compound, space group, system, functional, remark, result
σ-Ni2P2O7, -, "(010) surface plane, 9.8 Å film", r2SCAN+rVV10, not the ground state, largest spin moment on one atom 1.727 μB
BiInSe3, Pnma, -, GAM, -, calculated smallest direct gap 1.487 eV